When S on O's site in Si2ON2 (Cmc21) is calculated with r2SCAN with HSE06 band edges (remark: the host's gap may be too narrow; the carriers probably lie mostly on the host's atoms), the (-2/0) transition level above the valence band is 5.98 eV and the (-2/0) transition level below the conduction band is 0.64 eV.
We ran harmonic transition-state theory on r2SCAN+rVV10//rev-vdW-DF2 on the dissociation step *CCCO → *C2 + *CO on the (211) facet of Rh (remark: the same calculation in rev-vdW-DF2 missed its lab check on barriers; the slab's lower magnetic state isn't used) and found that its log10 of the rate constant of the forward reaction in s⁻¹ at 200 °C is 8.5, its log10 of the rate constant of the forward reaction in s⁻¹ at 300 °C is 9.4, its log10 of the rate constant of the forward reaction in s⁻¹ at 400 °C is 10.0 and its log10 of the backward rate constant in site⁻¹ s⁻¹ at 300 °C and unit coverages is 0.7.
When F on O's site in amorphous Ga-Zn oxide (Ga:Zn = 5:1) (at an O site originally bonded to Ga at 1.83 Å, Ga at 1.86 Å, Ga at 1.93 Å, Fermi level at the conduction band minimum, against ½F2 and ½O2) is calculated with r2SCAN (remark: a learned potential made the glass; not checked against measurements; one site in one model; the ion has left its site, so it's more like an interstitial near a neutral vacancy), the defect formation energy, q = -1 is 1.20 eV.
We ran rev-vdW-DF2 on an adsorbed layer of chlorine atoms on the Si termination of HfSi(210) (lattice constants a > c > b) (1.07 nm² cell) (remark: not checked against measurements; the surface itself rearranges) and found that its mean energy of formation per adsorbate from Cl₂(g) at 9.4 per nm² is -2.03 eV.
When polar orthorhombic (Pca21) ZrO2 with In on 12.5% of the cation sites and Ta on 12.5% of the cation sites (stress-free, one quasi-random Zr24In4Ta4O64 cell) is calculated with HSE06 (remark: not checked against measurements), the tr(ε_∞)/3 is 4.69.
We ran optB88-vdW//rev-vdW-DF2 on the reaction NH3* → NH2* + H* on Mo(110) precovered with 7.1 F per nm² (1.12 nm² cell) (remark: the same calculation in rev-vdW-DF2 missed its lab check on clean surfaces' barriers; the barrier may be too high, as the path starts above the reactants' lowest state; the layer rearranges into a higher form than its reference, and a lower one may exist; any barrier to entering the layer is left out) and found that its saddle-point energy with respect to the gaseous reactant is -0.03 eV.
We ran a collision-limit estimate on PBE0-D3(BJ) on the gas-phase reaction AlMe2(NH2) → AlMe(NH2) + Me (remark: not checked against measurements) and found that its common logarithm of an upper bound on the high-pressure-limit rate constant in s⁻¹ at 200 °C is -18.7, its common logarithm of an upper bound on the high-pressure-limit rate constant in s⁻¹ at 300 °C is -12.2 and its common logarithm of an upper bound on the high-pressure-limit rate constant in s⁻¹ at 400 °C is -7.6.
When SiH2(NHtBu)2 adsorbed on fluorinated α-Al2O3(0001), with 15.3 bridging F per nm² (coverage 0.73 per nm², intact) is calculated with ωB97M-V//r2SCAN+rVV10 (remark: not checked against measurements), the energy of adsorption, negative when adsorption is favorable is -0.62 eV.
When W substituting for Al at the (110) antiphase boundary in AlIr (Pm-3m, No. 221) (with a shift of 1/2[1-11], after sliding sideways from the ideal structure) is calculated with RPBE on r2SCAN geometries (remark: not checked against measurements; the reference site may not be converged), the segregation energy at the site closest to the fault plane (negative = bound) is -1.597 eV.
When interstitial Zn in zinc-blende GaSb (F-43m) is calculated with HSE06, the Zn–Ga nearest-neighbour bond length for charge +1 is 2.73 Å and the Zn–Ga nearest-neighbour bond length for charge 0 is 2.70 Å.
We ran r2SCAN+rVV10//rev-vdW-DF2 on the reaction Ti(CH3)2* → Ti(CH2)(CH3)* + H* on N/Ti-terminated TiN(100) (remark: the same calculation in rev-vdW-DF2 missed its lab check; the barrier may be too low, as DFT didn't follow the whole path; the top lies below the separated reactants or products) and found that its activation energy (E_a) relative to the adsorbed reactant state is 0.70 eV.
We ran transition-state theory on RPBE//r2SCAN+rVV10 on the etch step (*O)SiF3 + Cl2(g) → *OCl + SiClF3(g) (Cl2 breaking the last Si-O back bond; once the site has reacted with 1 HF) on α-quartz SiO2(0001) with 9.7 geminal silanols per nm² (1.44 nm² cell) (remark: r2SCAN+rVV10 missed its lab check on barriers; a lower path may exist) and found that its base-10 logarithm of the reaction rate in s⁻¹ per unoccupied site, starting from the gaseous reactant at 1 Torr and 25 °C is -56.3, its base-10 logarithm of the reaction rate in s⁻¹ per unoccupied site, starting from the gaseous reactant at 1 Torr and 250 °C is -31.4 and its base-10 logarithm of the reaction rate in s⁻¹ per unoccupied site, starting from the gaseous reactant at 1 Torr and 600 °C is -18.0.
We ran r2SCAN-D4//ωB97X-D3(BJ) on the reactant complex of the gas-phase reaction CH3C(O)OH + Si(OH)3(Si(OH)3) → SiH(OH)3 + Si(OH)3(OC(O)(CH3)) (singlet; second reactant: a molecular model of an oxygen vacancy, which is an Si-Si bond; surface modeled: silica) (remark: not checked against measurements) and found that its relative enthalpy at 298 K (vs. separated reactants) is -58.1 kJ mol⁻¹.
We ran CCSD(T)//ωB97X-D3(BJ) on the gas-phase dissociative electron attachment e⁻ + GeMeBr2 → GeMeBr + Br⁻ (remark: not checked against measurements) and found that its thermochemical threshold E_th(0 K) is -1.27 eV.
We ran rev-vdW-DF2 on the band of the Zn-S stretch of SH bonded to Zn (2 modes per cell) on zinc-blende ZnS(110), with one H2S for each top Zn, a third of them split into SH and H (1.2 nm² cell) and found that its intensity-weighted centroid of the harmonic frequencies is 298 1/cm.
We ran rev-vdW-DF2 on the elementary step CH₃C(CH)CHC(CH)CH₃* + * → CH₃C(C)CHC(CH)CH₃* + H* on Ru(10-15) and found that its C-H bond length in the transition state (breaking bond) is 1.44 Å, its rigid-slab imaginary frequency at the first-order saddle point, given as a positive number is 545 1/cm, its transition-state net Bader charge of the adsorbate is -0.95 e and its ZPE correction to the forward barrier is -0.16 eV.
When the gas-phase reaction GeH3(OtBu) → GeH3(OH) + Me2C=CH2 is calculated with transition-state theory on r2SCAN-D4//PBE0-D3(BJ) (remark: not checked against measurements), the decadic logarithm of k∞ in s⁻¹ at a temperature of 200 °C is -10.1, the decadic logarithm of k∞ in s⁻¹ at a temperature of 300 °C is -5.9 and the decadic logarithm of k∞ in s⁻¹ at a temperature of 400 °C is -2.9.
We ran r2SCAN on the point defect C_{O} in beta-Ga₂O₃ (charge 0, on the O site with 3 Ga at 1.84 to 1.94 Å, atom: Ga with 5 O at 1.96 to 2.21 Å and 1 C at 1.97 Å, 2.0 Å from the defect) and found that its net Bader charge on Ga in the ground state is 1.81 e and its Δq_Bader(Ga) relative to the pristine bulk is -0.19 e.
When antipolar o-HfO₂ (Pbca) (clamped to the polar phase's (111) plane at 0% biaxial strain, in its own lowest orientation) is calculated with r2SCAN (remark: not checked against measurements), the ΔE vs. polar Pca21 film is -15.3 meV per formula unit.
We ran r2SCAN on r2SCAN+rVV10 geometries on the reaction Si-O + HF → Si-F + H-O of one molecule with one Si-O bond in Hf₂Si₂O₅N₂ glass (at one 1.59 Å bond picked as typical, with the attacked Si bonded to 2 O and 2 N, and the leaving O to 1 Si and 1 Hf at an angle of 171° to the bond) (remark: barely checked against measurements; a learned potential made the glass; other bonds change too; probably about 0.2 eV too low, to judge by coupled cluster on molecules; the search is unsure in glasses with a metal; the attacked bond doesn't fully break) and found that its TS energy (relative to the isolated molecule and bare glass) is 0.73 eV.
We ran CCSD(T)//ωB97X-D3(BJ) on ion-pair production in the gas phase (e + SbFCl₂ → SbCl₂⁺ + F⁻ + e) (remark: not checked against measurements) and found that its thermochemical threshold E_th(0 K) is 9.63 eV.
When the reaction Hf* + F* + H(Me2amd)(g) → Hf(Me2amd)* + HF(g) (Me2amd = N,N'-dimethylacetamidinate) at a top Hf atom (originally bonded to 6 F) on HfF₄(100) surface (1.52 nm² cell) is calculated with r2SCAN+rVV10 (remark: not checked against measurements), the energy change on ligand uptake is -0.48 eV.
When GeH(OH) → GeH + OH (gas phase) is calculated with CCSD(T)//ωB97X-D3(BJ) (remark: not checked against measurements), the dissociation energy at 0 K is 4.30 eV.
When Hf₀.₅Zr₀.₅O₂ in the polar orthorhombic Pca2_1 structure with Al replacing 6.25% and Si replacing 3.12% of the cations, charge-balanced by vacancies on 1.56% of the O sites (stress-free, one quasi-random Zr15Hf14Al2SiO63 cell, single domain, axis 1 the long one and 3 along the polarization as counted from fluorite) is calculated with r2SCAN+rVV10 (remark: not checked against measurements; the polar phase is strongly distorted), the piezoelectric tensor component e33 is -1.64 C m⁻², the piezoelectric tensor component e31 is -1.88 C m⁻², the piezoelectric tensor component e32 is -1.60 C m⁻², the piezoelectric tensor component e15 is -0.40 C m⁻² and the piezoelectric tensor component e24 is 0.83 C m⁻².